First-principles data

Calculations on Ge7Si6C3 (#160) with MACE-MPA-0 (machine-learned potential) yield a V/N of 17.9 A^3/atom.